First-principles data

| Compound | Functional | E_rel (start = 0) [eV] |
|---|---|---|
| HfO2: monoclinic HfO2 with 1 Ti and 2 H added, and 1 Hf removed, structure 37051a | PBEsol | -0.58 |
| Si: silicon with 2 C, 1 N and 1 H added, and 1 Si removed, structure c61825 | PBEsol | 0.49 |
| SiO2: α-quartz with 2 O removed, structure e52329 | PBEsol | -0.01 |
| Cu: the Cu(100) surface with 2 Cu and 1 Si added, structure 0d7b65 | PBEsol | -0.32 |
| AlN: AlN with 1 C and 3 O added, and 1 Al and 2 N removed, in charge state −1, structure 5c9ffa | r2SCAN | -7.51 |
| MoSe2: monolayer MoSe2 with 1 F, 2 Mo, 1 O and 2 H added, structure 0e7599 | PBEsol | -3.81 |
| SiC: 4H-SiC with 1 C, 1 N and 1 O added, and 2 Si removed, structure 06467b | r2SCAN | -0.67 |
| GaN: the GaN(10−10) surface with 2 O and 1 H added, and 1 N removed, structure 05125d | r2SCAN | -0.36 |
| ZrO2: monoclinic ZrO2 with 1 N, 1 Ti and 1 H added, and 1 Zr removed, in charge state −2, structure ea1702 | PBEsol | -2.24 |
| In2O3: In2O3 with 1 Al, 1 N and 2 H added, and 1 In removed, in charge state −1, structure c5e08f | r2SCAN | -4.45 |
| InSe: monolayer InSe with 1 Au and 2 O added, and 1 Se removed, structure ecfc3b | PBEsol | -3.29 |
| Ge: the Ge(001) surface with 1 Cl, 1 Ge, 1 S and 2 H added, structure 9474d8 | PBEsol | -2.16 |
| Ru: the Ru(0001) surface with 1 C, 2 N and 2 H added, structure 47ab8d | PBEsol | -0.25 |
| MoTe2: monolayer MoTe2 with 1 N, 1 O and 1 H added, and 1 Mo removed, structure 7a42e6 | PBEsol | 1.20 |